{"compound": "AlCl3 adsorbed on hydroxylated monoclinic HfO2(-111), with 2.3 terminal OH, 2.3 bridging OH and 2.3 H2O per nm²", "system": "coverage 0.76 per nm², intact", "method": "r2SCAN+rVV10", "remark": "a bond of the surface opens", "shortest adsorbate–surface Cl–Hf distance [Å]": 2.68, "shortest adsorbate–surface Al–O distance [Å]": 1.79, "minimum H-bond length, surface O-H···Cl (H···acceptor distance) [Å]": 2.05, "largest change in Al-Cl bond length on adsorption [Å]": 0.243}